With EAM (force field), we obtain for rhombohedral Fe2CoPt (R3m) a shear modulus (VRH average) of 44.32 GPa, a Young's modulus E in the Hill approximation of 121.4 GPa, a stiffness matrix element C11 of 251.6 GPa, a stiffness matrix element C12 of 128.8 GPa, a stiffness matrix element C13 of 94.25 GPa and a stiffness matrix element C33 of 257.0 GPa.